Calculated properties

| Compound | Symmetry | Theory | ΔHf [eV atom⁻¹] |
|---|---|---|---|
| InB2Sb3 | #156 | PET-OMAD-S (machine-learned potential) | 0.38 |